DFT results

Ti4Mn4Al (space group R-3), element: Al, hole: whole; r²SCAN, with a whole hole; cross-section at the first peak of the Al K edge with a whole hole 0.189 Mb
Ti3NbMn6Al2 (space group P3m1), element: Al, hole: whole; r²SCAN, with a whole hole; cross-section at the first peak of the Al K edge with a whole hole 0.078 Mb